Simulation summary

We ran DFT (r2SCAN) on a pair made of a Zn atom occupying an Al lattice site and a Zr atom occupying an Al lattice site (Zn_Al–Zr_Al) in wurtzite aluminium nitride in P63mc, no. 186 (most stable configuration of each charge state) (remark: not checked against measurements) and found that its relaxation volume in charge state +1 with the Fermi level at the valence band maximum is 11.9 Å^3, its relaxation volume in charge state +1 with the Fermi level at the conduction band minimum is 18.6 Å^3, its linear strain dependence of the formation energy under in-plane biaxial tension on (001), defect charge +1, Fermi level pinned at the valence band edge is -249 meV/%, its dE_f/dε for uniaxial stress ∥ [100] (ε > 0 in tension, q = +1, E_F = E_VBM, min. over orientations) is -90 meV/% and its maximum strain derivative of the defect formation energy over orientations, uniaxial tension along [100], charge state +1, Fermi level at the VBM is -88 meV/%.